Simulation summary

compound  space group  case  functional  remark  result
monoclinic Rb2ZrCl2I4(001) surface  C2/m, monoclinic  12.8 Å thick  GGA-PBEsol  -  ionisation energy 5.60 eV
orthorhombic FeCoNi(001) surface  Pnma, orthorhombic  14.9 Å thick  r²SCAN  -  DOS within ~0.2 eV of EF 0.660 states/eV per atom
tetragonal AuNi5Te8  I-4m2, tetragonal  -  LAK  -  DOS within ~0.4 eV of EF 0.573 states/eV per atom
tetragonal Mg5PdCu4(110) surface  P4/mmm, tetragonal  4.4 Å thick  HSE06  -  calculated electronic band gap 0.00 eV
KBaSb  F-43m  -  HISS  -  calculated electronic band gap 1.96 eV
tetragonal MoW2Pt12  I4/m, tetragonal  -  PET-MAD-S 1.6 (machine-learned potential)  -  elastic stiffness c44 132.7 GPa; maximum zone-centre vibrational frequency of the computational cell 179.0 cm^-1; ΔH_mix relative to MoPt4 (I4/m) and WPt4 (I4/m) 0.486 meV/atom; Poisson's ratio (Voigt–Reuss–Hill average) 0.311; polycrystalline longitudinal sound velocity 4.428 km/s; transverse elastic wave velocity in the polycrystal 2.317 km/s
RbKNaSb  P-3m1  As substituting for Sb, 1 in 8  r²SCAN  -  calculated largest eigenvalue gap in the neighborhood of the Fermi level 0.740 eV; calculated energy of the lowest unoccupied state relative to the highest occupied state 0.740 eV
monoclinic Pb2SO4F2  C2/c, monoclinic  -  MS0  -  calculated minimum vertical band gap 4.176 eV
monoclinic Mg5NiO6  C2/m, monoclinic  H(i)⁰ defect, relative to the pure elements, supercell of 36 atoms  HSE06  doubtful: it includes the strain energy of another functional's geometry  defect formation enthalpy ΔHf 2.32 eV
tetragonal BeCu2SiTe4  I-42m, tetragonal  -  r²SCAN  -  lattice parameter a 5.810 Å; lattice constant c 11.90 Å
monoclinic SrGeV2O8(100) surface  C2/m, monoclinic  4.2 Å thick  r²SCAN  -  ionisation energy 6.64 eV
tetragonal Np2Rh2In  P4/mbm, tetragonal  -  HISS  -  calculated electronic band gap 0.00 eV
LiBaGaP2  C2/m  (100) surface, 5.4 Å film  HSE06  -  γ_surf 0.91 J/m^2
monoclinic IrSb2(010) surface  P2_1/c, monoclinic  13.1 Å thick  GGA-PBEsol  -  γ_surf 1.29 J/m^2
trigonal SrSiV2O8  P-3, trigonal  -  GGA-PBEsol  doubtful: the cell is unstable against strain in DFT  compression modulus 77 GPa
monoclinic W3Al8(100) surface  C2/m, monoclinic  13.4 Å thick  r²SCAN+SOC  -  γ_surf 2.50 J/m^2